First-principles data

| Compound | Symmetry | Method | Result |
|---|---|---|---|
| ScRuNiSn | F-43m, no. 216 | GGA-PBEsol | volume 15 A^3/atom |
| ScBi2InO6 | R3, no. 146 | MACE-MPA-0 (machine-learned potential) | second-order elastic constant C44 35.01 GPa; ν_H 0.307; aggregate compressional wave velocity V_P 4.169 km s⁻¹; polycrystalline transverse sound velocity 2.200 km s⁻¹; elastic-constant Debye temperature T_D 299.6 K |